DFT results

Within rev-vdW-DF2, subsurface interstitial N under the Si-terminated IrSi(011) surface (axes b < a < c, the most weakly bound atom of an adsorbed layer of 5.1 N atoms/nm² (4 per cell), with the others left on the surface, most stable site up to 2.15 Å deep) (remark: the layer reconstructs the surface, and other reconstructions may be lower; a whole plane shifted sideways, so it may depend on the slab's size; metastable, as a structure with another adatom moved lies lower) is found to have a z(N) − z(top atoms of clean surface) of -2.54 Å, a shortest d(N–Si) of 1.72 Å, a shortest d(N–Ir) of 1.98 Å, a distance from N to its nearest N neighbor in the adlayer of 2.78 Å and a q_Bader(N) of -1.27 e.